At the HSE06 level, Ga on Ca's site next to a vacancy of Ca in CaF2 (Fm-3m) (in the lowest form on its migration path) (remark: a rival form or path lies close; not checked against measurements) shows a min eig(Pij), elastic dipole tensor, q = -1, EF − E_VBM = 0 (positive for expansion) of 4.5 eV, a second-largest principal value of the elastic dipole tensor Pij at q = -1 with the Fermi level at the valence band edge (positive sign for expansion) of 5.5 eV and a maximum eigenvalue of the elastic dipole tensor Pij for q = -1 and EF = E_VBM (positive = expansive) of 7.4 eV. At the transition-state theory with Eckart tunneling on ωB97M-V//ωB97X-D3(BJ) level, the gas-phase ligand exchange SiH2Cl2 + Si(CH3)3(N(CH3)2) → SiHCl2N(CH3)2 + SiH(CH3)3 (remark: not checked against measurements; part of the path wasn't followed, so the barrier may be higher) shows a log10 k at 100 °C (high-pressure limit, k in cm³ molecule⁻¹ s⁻¹) of -30.0, a log10 k at 200 °C (high-pressure limit, k in cm³ molecule⁻¹ s⁻¹) of -27.1, a log10 k at 300 °C (high-pressure limit, k in cm³ molecule⁻¹ s⁻¹) of -25.3 and a log10 k at 400 °C (high-pressure limit, k in cm³ molecule⁻¹ s⁻¹) of -23.9.